Calculated properties

| formula | case | theory | remark | base-10 logarithm of the forward reaction rate constant in s⁻¹ at 200 °C | base-10 logarithm of the forward reaction rate constant in s⁻¹ at 300 °C | base-10 logarithm of the forward reaction rate constant in s⁻¹ at 400 °C |
|---|---|---|---|---|---|---|
| reaction Ru(cyclo[C(CH2CH2)CHCHCHCH])(dmpd)* → Ru(dmpd)* + cyclo[C(CH2CH2)CHCHCHCH]* on Ru(10-11) | dmpd: 2,4-dimethylpentadienyl | harmonic transition-state theory on rev-vdW-DF2 | this method missed its lab check on barriers; an adsorbate's ring lies on the surface, and has nearly left its metal | 10.0 | 10.5 | 10.9 |